Calculated properties

At the GGA-PBEsol level, Al incorporated on the Ga sublattice ($\mathrm{Al_{Ga}}$) (site 2 of 2) in Ga$_{3}$V (space group I4/mmm) (site fraction 1/27) shows a ΔE$_{sub}$ of -0.19 eV.